Simulation summary

SCAN gives Si4Ge3C [P-43m] (uniaxial strain ε = +3% along [111]) a density of states within about 0.2 eV of the Fermi level of 0.047 states/eV per atom.
WC predicts that Au (+3% (001) biaxial strain) has a density of states within about 0.2 eV of the Fermi level of 0.295 states/eV per atom and a mean Fermi velocity of 13.23 10⁵ m/s.
DFT-LDA predicts that MoNbSe4 [P-6m2] has a density of states within about 0.2 eV of the Fermi level of 0.461 states/eV per atom.
DFT (PBEsol) predicts that NiAl [R-3m] ((0001) plane strained biaxially by +4.5%, remaining dimensions unchanged) has a density of states within about 0.2 eV of the Fermi level of 0.409 states/eV per atom, a mean Fermi velocity of 6.413 10⁵ m/s, an energy relative to the unstrained cell of 46.08 meV/atom and a mean in-plane stress, positive in tension of 12.19 GPa.
DFT (PBEsol) gives PtPdSi2 [Pmc2_1] (+1.5% shear deformation between [010] and [100]) a density of states within about 0.2 eV of the Fermi level of 0.241 states/eV per atom, an energy relative to the unstrained cell of 0.893 meV/atom and a shear stress of 1.290 GPa.
DFT-LDA gives AuGaPAs [Pmm2] a density of states within about 0.2 eV of the Fermi level of 0.353 states/eV per atom and a mean Fermi velocity of 6.887 10⁵ m/s.
WC predicts that HfTiN2 [C2/m] (on the lattice of HfZrN2) has a density of states within about 0.2 eV of the Fermi level of 0.363 states/eV per atom.
DFT (PBE) predicts that Ru2Ir [P-3m1] has a density of states within about 0.2 eV of the Fermi level of 0.969 states/eV per atom, a mean Fermi velocity of 5.814 10⁵ m/s, a Drude plasma energy (mean over directions) of 8.983 eV, a Drude plasma energy (in the basal plane) of 9.634 eV, a resistivity times mean free path, ρλ (mean over directions) of 4.324 10⁻¹⁶ Ω m² and a resistivity times mean free path, ρλ (in the basal plane) of 3.773 10⁻¹⁶ Ω m².
DFT (PBE) gives Sn3Bi2 [Pn-3m] (uniaxial strain ε = +4.5% along [111]) (remark: doubtful: the k-mesh, or the interpolation on it, may be too coarse) a density of states within about 0.2 eV of the Fermi level of 0.381 states/eV per atom.
RPBE gives CdSnSb2 [R3m] (-4.5% biaxial strain in the (0001) plane) a density of states within about 0.2 eV of the Fermi level of 0.238 states/eV per atom and a mean Fermi velocity of 5.487 10⁵ m/s.
DFT (PBEsol) gives TaMo2 [I4/mmm] (using the WMo2 cell parameters) a density of states within about 0.2 eV of the Fermi level of 0.420 states/eV per atom.
optB86b-vdW gives Pt2Si3C3Sn2 [P3m1] (-2.4% biaxial strain in the (11-20) plane) a density of states within about 0.2 eV of the Fermi level of 0.233 states/eV per atom.
DFT (PBE) gives a 2D sheet of IrRuCl6 (uniaxially strained by +2% along a shortest lattice vector, transverse dimensions unchanged) a density of states within about 0.2 eV of the Fermi level of 0.892 states/eV per atom, a spin polarisation near the Fermi level of -95.19 %, a largest spin moment on one atom of 0.688 μB, an energy relative to the unstrained cell of 1.067 meV/atom and a uniaxial stress, positive in tension of 0.623 N/m.
r2SCAN+rVV10 predicts that PtPd2Ni3Si3 [Amm2] has a density of states within about 0.2 eV of the Fermi level of 0.239 states/eV per atom.
DFT (PBEsol) gives HfTaNb2C4 [C2/m] (-3% (001) biaxial strain) a density of states within about 0.2 eV of the Fermi level of 0.316 states/eV per atom, an energy relative to the unstrained cell of 48.50 meV/atom and a mean in-plane stress, positive in tension of -23.35 GPa.
revTPSS gives ordered NiGe0.5Si0.5 [Pmc2_1] (-1.5% (100) biaxial strain) a density of states within about 0.2 eV of the Fermi level of 0.276 states/eV per atom.
r2SCAN meta-GGA predicts that MnSe [P6_3/mmc] (4 GPa) (remark: not the ground state; doubtful: it relaxed to a cell whose proportions differ from the given one's by over 8%) has a density of states within about 0.2 eV of the Fermi level of 0.148 states/eV per atom, a spin polarisation near the Fermi level of 3.20 % and a largest spin moment on one atom of 4.464 μB.
DFT-LDA gives KGeAsCl2 [P-6m2] a density of states within about 0.2 eV of the Fermi level of 1.089 states/eV per atom.
DFT (PBE) predicts that In2Ga2NAs3 [R3m] has a density of states within about 0.2 eV of the Fermi level of 0.098 states/eV per atom.
DFT-LDA predicts that Ni3Cd3Te4 [Pm] has a density of states within about 0.2 eV of the Fermi level of 0.492 states/eV per atom.
DFT (PBEsol) gives ZnGeN2 [Ima2] (10 GPa) a density of states within about 0.2 eV of the Fermi level of 0.087 states/eV per atom.
DFT (PBE) gives VRuO3 [R32] a density of states within about 0.2 eV of the Fermi level of 0.516 states/eV per atom, a spin polarisation near the Fermi level of 78.25 % and a largest spin moment on one atom of 1.057 μB.
DFT (PBE) predicts that AgCu5Sn2 [Pm] ((010) plane strained biaxially by +2%, remaining dimensions unchanged) (remark: doubtful) has a density of states within about 0.2 eV of the Fermi level of 0.286 states/eV per atom.
DFT (PBEsol) predicts that K3Sr [Pm-3m] has a density of states within about 0.2 eV of the Fermi level of 1.049 states/eV per atom and a mean Fermi velocity of 5.115 10⁵ m/s.